Formula & Space group & Theory & E_mix (ref. VO2 and TiO2, both C2/m) [meV/atom] \\
\hline
TiVO4 & Cm & PET-OMat-S (machine-learned potential) & 3.286 \\